Simulation summary

With DFT-PBEsol, we obtain for Ba5Si3 (I4/mcm) a density of states within about 0.4 eV of the Fermi level of 0.651 states/eV per atom. With PBE+D3, we obtain for In5GaPBi5 (Pmm2) (remark: doubtful: the average over energy may be far from the value at the Fermi level itself, and can even change the other way) a density of states within about 0.4 eV of the Fermi level of 0.314 states/eV per atom. Calculations on PtBiSb (R3) (biaxially strained by -1% in the (0001) plane) with DFT-PBEsol yield a density of states within about 0.4 eV of the Fermi level of 0.268 states/eV per atom, an energy relative to the unstrained cell of 1.968 meV/atom and a mean in-plane stress, positive in tension of -1.467 GPa. Calculations on Pb2Si2CGe3 (Cmm2) with DFT (LDA) yield a density of states within about 0.4 eV of the Fermi level of 0.100 states/eV per atom. With DFT (LDA), we obtain for LiAuSb (P-43m) a density of states within about 0.4 eV of the Fermi level of 0.445 states/eV per atom. With WC, we obtain for Au2CuSn3 (R-3c) (at 1.5 GPa) (remark: doubtful: the average over energy may be far from the value at the Fermi level itself, and can even change the other way) a density of states within about 0.4 eV of the Fermi level of 0.345 states/eV per atom. Calculations on L10 MnPd (P4/mmm) with DFT-PBE yield a density of states within about 0.4 eV of the Fermi level of 0.464 states/eV per atom and a largest spin moment on one atom of 3.830 μB. Measurements on MnPd (CuAuI type, P4/mmm) find an ordered moment of 4.4 μB (for Mn, 298 K, neutron diffraction). With PW91, we obtain for W2Fe4ZnSn (R-3m) (spin-unpolarized) (remark: doubtful) a density of states within about 0.4 eV of the Fermi level of 0.968 states/eV per atom. With GFN1-xTB (tight binding), we obtain for NbW3S8 (P-6m2) (biaxially strained by +1.2% in the (0001) plane) (remark: doubtful: the average over energy may be far from the value at the Fermi level itself, and can even change the other way) a density of states within about 0.4 eV of the Fermi level of 0.262 states/eV per atom. With DFT-PBE, we obtain for Fe2PtNi9 (P4/mmm) (+2% [100] uniaxial strain, lateral dimensions fixed) a density of states within about 0.4 eV of the Fermi level of 1.108 states/eV per atom, a spin polarisation near the Fermi level of -55.42 %, a largest spin moment on one atom of 2.915 μB, an energy relative to the unstrained cell of 3.643 meV/atom and a uniaxial stress, positive in tension of 5.172 GPa. With DFT (LDA), we obtain for TaNb2Ru9 (P-3m1) a density of states within about 0.4 eV of the Fermi level of 1.095 states/eV per atom. Calculations on MnFeNi2 (Pmmm) (biaxially strained by +2% in the (001) plane) with DFT-PBEsol yield a density of states within about 0.4 eV of the Fermi level of 0.960 states/eV per atom, a largest spin moment on one atom of 2.843 μB, an energy relative to the unstrained cell of 10.90 meV/atom and a mean in-plane stress, positive in tension of 8.078 GPa. With DFT-PBEsol, we obtain for TiMoN (C2) a density of states within about 0.4 eV of the Fermi level of 0.600 states/eV per atom, a highest zone-centre vibration of the computed cell of 663.7 cm⁻¹ and an energy relative to the Imma order of -4.819 meV/atom. Calculations on VMn3O8 (Pmmm) (+1.5% biaxial strain parallel to (010), zero out-of-plane strain) with DFT (LDA) yield a density of states within about 0.4 eV of the Fermi level of 0.354 states/eV per atom, a spin polarisation near the Fermi level of 9.55 % and a largest spin moment on one atom of 2.557 μB. With rev-vdW-DF2, we obtain for AlP2N3 (C2/m) (+1% biaxial strain parallel to (001), zero out-of-plane strain) a density of states within about 0.4 eV of the Fermi level of 0.150 states/eV per atom, an energy relative to the unstrained cell of 0.860 meV/atom and a mean in-plane stress, positive in tension of 1.503 GPa. With DFT-PBEsol, we obtain for Ga6NP3Sb2 (P3m1) (remark: doubtful) a density of states within about 0.4 eV of the Fermi level of 0.077 states/eV per atom. With WC, we obtain for ordered NiSi0.25Ge0.75 (Pmn2_1) (under uniaxial strain of +3% in the [001] direction) a density of states within about 0.4 eV of the Fermi level of 0.336 states/eV per atom. Calculations on Ta3Nb2VN6 (P3) (biaxially strained by -1.2% in the (0001) plane) with DFT (LDA) yield a density of states within about 0.4 eV of the Fermi level of 0.160 states/eV per atom. With TPSS, we obtain for WMoS3O (Imma) a density of states within about 0.4 eV of the Fermi level of 0.618 states/eV per atom. With DFT-PBE, we obtain for Hf3Al3C5 (P6_3/mmc) (at 6 gigapascals) a density of states within about 0.4 eV of the Fermi level of 0.081 states/eV per atom. With DFT-r2SCAN, we obtain for Nb4VCr2N7 (C2/m) a density of states within about 0.4 eV of the Fermi level of 0.382 states/eV per atom, a spin polarisation near the Fermi level of 17.06 % and a largest spin moment on one atom of 2.263 μB. Calculations on B3NSb2 (P3m1) with DFT (LDA) yield a density of states within about 0.4 eV of the Fermi level of 0.180 states/eV per atom. Calculations on AgCuAs2S2 (Pmn2_1) (under uniaxial strain of -1% in the [100] direction) with PBE+D3(BJ) yield a density of states within about 0.4 eV of the Fermi level of 0.080 states/eV per atom. Calculations on Ti2TaCo3 (Cm) (under uniaxial strain of -1.6% in the [001] direction) with DFT-PBEsol yield a density of states within about 0.4 eV of the Fermi level of 0.991 states/eV per atom, an energy relative to the unstrained cell of 1.076 meV/atom and a uniaxial stress, positive in tension of -1.575 GPa. With DFT-PBEsol, we obtain for Ru2CoNiSi8 (P2/m) a density of states within about 0.4 eV of the Fermi level of 0.377 states/eV per atom. Calculations on Sr3CrN3 (P6_3/m) (+3% [0001] uniaxial strain, lateral dimensions fixed) with DFT (LDA) yield a density of states within about 0.4 eV of the Fermi level of 0.304 states/eV per atom. Calculations on RuCo2NiSi8 (R3m) (+1% biaxial strain in the (10-10) plane) with DFT-PBE yield a density of states within about 0.4 eV of the Fermi level of 0.328 states/eV per atom, an energy relative to the unstrained cell of 1.884 meV/atom and a mean in-plane stress, positive in tension of 2.306 GPa. Calculations on Ca2RhO4 (Cmce) with DFT-r2SCAN yield a density of states within about 0.4 eV of the Fermi level of 0.380 states/eV per atom, a spin polarisation near the Fermi level of -60.28 % and a largest spin moment on one atom of 0.621 μB. With DFT-r2SCAN, we obtain for Si2CGe (P3m1) (at 16 gigapascals) a density of states within about 0.4 eV of the Fermi level of 0.227 states/eV per atom. With DFT (LDA), we obtain for Ti3MoAl8 (Amm2) (under uniaxial strain of +0.75% in the [100] direction) a density of states within about 0.4 eV of the Fermi level of 0.574 states/eV per atom. Calculations on ScAuGe (P4/nmm) with DFT-PBEsol yield a density of states within about 0.4 eV of the Fermi level of 0.482 states/eV per atom and an energy relative to the F-43m order of 357.5 meV/atom. Calculations on CoCuAl (Pm) (at 5 gigapascals) with DFT-PBE yield a density of states within about 0.4 eV of the Fermi level of 0.808 states/eV per atom, a spin polarisation near the Fermi level of -37.34 % and a largest spin moment on one atom of 0.947 μB.